Al4Ge3O12 [P21212]
functional: r2SCAN
modulus of elasticity in shear: 112 GPa
E-modulus: 277 GPa

Pt5Al6O12 [P-62m]
functional: r2SCAN
modulus of elasticity in shear: 99 GPa
E-modulus: 254 GPa

TaW8Pt [P4/nmm]
functional: r2SCAN
modulus of elasticity in shear: 139 GPa
E-modulus: 362 GPa

SbSeCl [P3m1]
functional: r2SCAN+D4
modulus of elasticity in shear: 13 GPa
E-modulus: 33 GPa

Zr6Te5 [Amm2]
functional: r2SCAN+rVV10
modulus of elasticity in shear: 47 GPa
E-modulus: 114 GPa

La2IrTe [R-3m]
functional: r2SCAN+rVV10
modulus of elasticity in shear: 31 GPa
E-modulus: 81 GPa

V9W3Fe4Sb2 [Imm2]
functional: r2SCAN
modulus of elasticity in shear: 70 GPa
E-modulus: 180 GPa

Ni2ZrSb [P6_3/mmc]
functional: r2SCAN
modulus of elasticity in shear: 68 GPa
E-modulus: 178 GPa

Ti2Os [I4/mmm]
functional: r2SCAN
modulus of elasticity in shear: 99 GPa
E-modulus: 253 GPa

Cu3Cd2Al [P4_132]
functional: r2SCAN
modulus of elasticity in shear: 61 GPa
E-modulus: 156 GPa

NaNi3O6 [C2/m]
functional: r2SCAN+U+rVV10
modulus of elasticity in shear: 47 GPa
E-modulus: 117 GPa

Ni24Ru3OsZn4 [Amm2]
functional: r2SCAN
modulus of elasticity in shear: 96 GPa
E-modulus: 249 GPa

La8Pb5Sb [I-4]
functional: r2SCAN+rVV10
modulus of elasticity in shear: 27 GPa
E-modulus: 69 GPa

Ba3Sc2O5Cl2 [I4/mmm]
functional: r2SCAN
modulus of elasticity in shear: 41 GPa
E-modulus: 104 GPa

Ni15Zn12Al2As2 [P2/m]
functional: r2SCAN
modulus of elasticity in shear: 43 GPa
E-modulus: 118 GPa

YAu3 [I4/mmm]
functional: r2SCAN
modulus of elasticity in shear: 20 GPa
E-modulus: 56 GPa

Ag2Te3O8 [P21/c]
functional: r2SCAN
modulus of elasticity in shear: 26 GPa
E-modulus: 61 GPa

Cs2BeSiH6 [P3m1]
functional: r2SCAN
modulus of elasticity in shear: 5 GPa
E-modulus: 13 GPa

ZrCrSi [P4/nmm]
functional: r2SCAN
modulus of elasticity in shear: 87 GPa
E-modulus: 214 GPa

K2SeCl4 [I4/mmm]
functional: r2SCAN+rVV10
modulus of elasticity in shear: 10 GPa
E-modulus: 24 GPa

LiBaAgSnS4 [I-4]
functional: r2SCAN+rVV10
modulus of elasticity in shear: 19 GPa
E-modulus: 50 GPa

Zn2Be4SeS5 [P1]
functional: r2SCAN+rVV10
modulus of elasticity in shear: 54 GPa
E-modulus: 134 GPa

V4RuPt7 [Cmm2]
functional: LDA
modulus of elasticity in shear: 126 GPa
E-modulus: 331 GPa

CaLa3Hf2Ru2O12 [P1]
functional: r2SCAN
modulus of elasticity in shear: 64 GPa
E-modulus: 173 GPa